DFT results

Ru_2 cluster on monolayer MoTe2, energetically best arrangement flat on the substrate
functional: r2SCAN+rVV10
remark: the flat form isn't level
r_min(Ru-Ru) within the cluster: 2.35 angstrom
nearest-neighbor distance to a surface Te atom: 2.48 angstrom
net atomic charge summed over the cluster, Bader method: 0.00 e
net Hirshfeld spin moment of the cluster: 3.4 μB
metal–support adhesion energy of the whole cluster, with the free cluster held in its adsorbed shape (positive if bound): 3.14 eV